| crystal | symmetry | case | method | remark | result |
|---|---|---|---|---|---|
| ScAlO3 (scandium orthoaluminate) | C2/m | - | mBJ | doubtful | hole mass (harmonic mean over directions) 2.992 m_e |
| GeSb2Se2Te2 | R3m | - | LDA | doubtful: the gap is so narrow that the bands may be inverted | hole mass (harmonic mean over directions) 0.200 m_e |
| HfTiSn2O8 | P3m1 | - | r²SCAN | doubtful | hole mass (harmonic mean over directions) 4.000 m_e |
| BiNbC2 | R3m | isolated sheet, thickness 1 layer | PBE+D3(BJ) | - | hole mass (harmonic mean over directions) 0.685 m_e |
| GaBP2 | P3m1 | - | LDA | doubtful: the gap is so narrow that the bands may be inverted | hole mass (harmonic mean over directions) 0.317 m_e |
| ordered PbS0.8Se0.2 | Immm | - | r²SCAN | doubtful | hole mass (harmonic mean over directions) 0.155 m_e |
| InOBr (indium oxide bromide) | Pmmn | - | LDA | doubtful | hole mass (harmonic mean over directions) 1.876 m_e |
| B6N3As2P | P31m | - | GFN1-xTB (tight binding) | - | hole mass (harmonic mean over directions) 0.314 m_e; shear modulus (Hill average) 139.9 GPa; Young's modulus (Hill average) 346.0 GPa; highest zone-centre vibration of the computed cell 937.7 cm⁻¹; Poisson's ratio (Hill average) 0.236; Vickers hardness (empirical estimate) 21.13 GPa |
| PbF4 (lead(IV) fluoride) | I4/mmm | isolated sheet, 3L | LDA | doubtful | hole mass (harmonic mean over directions) 8.890 m_e |
| Sr2HfZrO6 | R3m | - | PBE | - | hole mass (harmonic mean over directions) 1.348 m_e; highest zone-centre vibration of the computed cell 829.2 cm⁻¹ |
| Mg2HfZrO6 | R3 | - | LDA | doubtful | hole mass (harmonic mean over directions) 2.371 m_e |
| NiTiCl6 | R3 | isolated sheet, thickness 1 layer | PBE+D3(BJ) | doubtful | hole mass (harmonic mean over directions) 3.829 m_e |
| NaZnF3 (sodium trifluorozincate) | Pm-3m | - | PBE | doubtful | hole mass (harmonic mean over directions) 1.131 m_e |
| AlCl3 (aluminium trichloride) | C2/m | isolated sheet, thickness 1 layer | PBE+D3(BJ) | doubtful | hole mass (harmonic mean over directions) 1.970 m_e |
| NaLiTaNbO6 | R3 | - | revPBE | - | hole mass (harmonic mean over directions) 3.081 m_e; energy of mixing from Li2TaNbO6 and Na2TaNbO6 in the R3 structure 16.06 meV/atom |
| HfZrTi6O16 | Pmmm | - | r²SCAN | - | hole mass (harmonic mean over directions) 2.176 m_e |
| 2H-WSSe | - | isolated sheet, 3L | LDA | - | hole mass (harmonic mean over directions) 1.029 m_e |
| rhombohedral chromic chloride | - | isolated sheet, thickness 1 layer | r2SCAN+rVV10 | - | hole mass (harmonic mean over directions) 3.032 m_e; largest spin moment on one atom 2.955 μB |
| ZnGeHfSnO6 | R3 | - | r²SCAN | - | hole mass (harmonic mean over directions) 2.353 m_e |
| Li3Al2GaO6 | C2/m | - | PBEsol | - | hole mass (harmonic mean over directions) 1.323 m_e; shear modulus (Hill average) 97.62 GPa; Young's modulus (Hill average) 238.7 GPa; highest zone-centre vibration of the computed cell 659.7 cm⁻¹; energy of mixing from LiGaO2 and LiAlO2 in the R-3m structure 7.548 meV/atom; Poisson's ratio (Hill average) 0.223 |
| Bi2Sb4Se3Te6 | C2/m | isolated sheet, thickness 1 layer | r²SCAN | - | hole mass (harmonic mean over directions) 0.473 m_e |
| Hf2Sn2Te3SSe4 | P1 | - | PBEsol | - | hole mass (harmonic mean over directions) 0.719 m_e |
| RbCdBr3 (rubidium cadmium tribromide) | Pm-3m | - | PBEsol | doubtful | hole mass (harmonic mean over directions) 0.464 m_e |
| SnHf2TiO8 | P3m1 | - | PBE | - | hole mass (harmonic mean over directions) 1.621 m_e |